First-principles data

* SeSnTeZn (I-4m2): r2SCAN meta-GGA density of states within about 0.2 eV of the Fermi level 0.233 states/eV per atom
* CsCl-type PbTe: DFT (PBEsol) reflectance at 589 nm 62.42 %, refractive index at 589 nm 4.168, extinction coefficient at 589 nm 4.202, refractive index at 193 nm 0.770, extinction coefficient at 193 nm 2.130 [experiment: PbTe (rock salt, Fm-3m): refractive index 5.7 (300 K)]
* AgFe8 (I4/mmm): MVS density of states within about 0.2 eV of the Fermi level 0.608 states/eV per atom, spin polarisation near the Fermi level -62.36 %, largest spin moment on one atom 2.814 μB
* HfMoNb (I4mm): DFT (PBEsol) density of states within about 0.2 eV of the Fermi level 1.288 states/eV per atom, mean Fermi velocity 3.323 10⁵ m/s, energy relative to the P4/nmm structure -6.31 meV/atom
* GaY (Cmcm): r2SCAN meta-GGA longest distance from Ga to its first shell of neighbours 2.601 Å
* GePb2SSn2Te4 (Imm2), +1% biaxial strain in the (001) plane, other dimensions held: DFT (PBEsol) (remark: doubtful) mean electron mass 0.19 electron masses
* B2Ni4PdPt (Amm2), +1.6% biaxial strain in the (001) plane: r2SCAN meta-GGA volume 10 Å³ per atom
* Nb9Ta (P4/mmm), -1% biaxial strain in the (001) plane: LAK (remark: doubtful: the k-mesh, or the interpolation on it, may be too coarse) density of states within about 0.2 eV of the Fermi level 1.427 states/eV per atom